First-principles data

[DFT-r2SCAN] InGa2AlO6 [C2/c, #15], (0 0 1) slab, top layer O, then 2 O: surface energy σ = 1.51 J/m²
[r2SCAN+rVV10] SrCa8Sb6 [R-3, #148], (11-23) slab, top layer 3 Ca, then 3 Sb: surface energy σ = 0.55 J/m²
[r2SCAN+rVV10] Na2AuBi [Cmcm, #63], (3 1 0) slab, top layer Bi, then Na: surface energy σ = 0.50 J/m²
[DFT-r2SCAN] CdGeN2 [I-42d], (001) surface, ending in half a plane of N over CdGe: surface energy σ = 2.48 J/m²
[DFT-r2SCAN] BiRuSbO6 [P-31c], (0001) surface, ending in half a plane of Bi over 3 O: surface energy σ = 0.56 J/m²
[DFT-r2SCAN] orthorhombic beryllium silicon nitride [Pna21, #33], (1 0 0) slab, top layer BeSiN2, then BeSiN2: surface energy σ = 2.62 J/m²
[DFT-r2SCAN] LaPdSn [P-62m], (10-10) surface, ending in half a plane of LaPdSn over Sn: surface energy σ = 1.09 J/m²
[DFT-r2SCAN] LaZn2 [Imma], (011) surface, ending in La over Zn: surface energy σ = 0.78 J/m²
[DFT-r2SCAN] NdNiAl [P-62m, #189], (10-10) slab, top layer Nd, then Ni: surface energy σ = 1.35 J/m²
[r2SCAN+U] thortveitite-type manganese pyrophosphate, (1 1 0) slab, top layer 2 O, then Mn: surface energy σ = 0.58 J/m²
[r2SCAN+rVV10] C5H6O6U [P21/c], (010) surface, ending in H over H, H, HC (out of H3C), O, O (out of CO), half a plane of C, half a plane of C, half a plane of C, C (out of CO), 2 H (out of H3C), 2 O and O: surface energy σ = 0.43 J/m²
[DFT-r2SCAN] C15 TaCo2 [Fd-3m], (110) surface, ending in half a plane of Co over TaCo: surface energy σ = 2.98 J/m²
[DFT-r2SCAN] SrNi2P2 [I4/mmm, #139], (1 0 3) slab, top layer Ni, then P: surface energy σ = 0.76 J/m²
[r2SCAN+rVV10] LaBiOSe2 [P4/nmm], (001) surface, ending in Se over Bi: surface energy σ = 0.28 J/m²
[r2SCAN+rVV10] AgGaTeSe [Cc], (010) surface, ending in GaSe over AgTe: surface energy σ = 0.43 J/m²
[r2SCAN+U] NiSO4 [Cmcm], (001) surface, ending in half a plane of Ni over O: surface energy σ = 0.88 J/m²